Calculated properties

Compound; Space group; System; Functional; Result
MnGa₂Al₆; #189; P6̄2m configuration, 0% heteroatomic pairs; HISS; electronic density of states near the Fermi level (within about 0.4 eV) 0.242 states/eV per atom
RbBiSTe; #160; -; SevenNet-0 (machine-learned potential); lowest optical phonon frequency at Γ (imaginary shown as negative) 33.33 cm^-1